Simulation summary

Calculations on Cu<sub>i</sub> in zinc-blende CdTe (Δμ<sub>i</sub> = 0 for all elements, relative to the elemental phases) with r2SCAN+rVV10 with HSE06 band edges (remark: a lower state may be missing; not checked against measurements) yield a formation energy with the Fermi level at midgap of 0.98 eV and an equilibrium charge state for a mid-gap Fermi level of 1 e.